{"compound": "chalcopyrite CuAlSe2", "space_group": "I-42d", "system": "at 600 K", "method": "DFT (r2SCAN)", "median free path (heat carriers) [nm]": 62, "median speed (heat carriers) [km/s]": 2.5, "median lifetime (heat carriers) [ps]": 22}
{"compound": "trigonal Ca₂SF₂", "space_group": "#164", "system": "temp. 300 K", "method": "DFT (r2SCAN)", "median free path (heat carriers) [nm]": 13, "median speed (heat carriers) [km/s]": 3.5, "median lifetime (heat carriers) [ps]": 3.4}
{"compound": "fcc Ir", "space_group": "Fm-3m", "system": "at 600 K", "method": "DFT (r2SCAN)", "median free path (heat carriers) [nm]": 23, "median speed (heat carriers) [km/s]": 2.1, "median lifetime (heat carriers) [ps]": 9.2}
{"compound": "orthorhombic Y₂BaS₄", "space_group": "#62", "system": "temp. 600 K", "method": "r2SCAN+rVV10", "median free path (heat carriers) [nm]": 20, "median speed (heat carriers) [km/s]": 2.5, "median lifetime (heat carriers) [ps]": 7.1}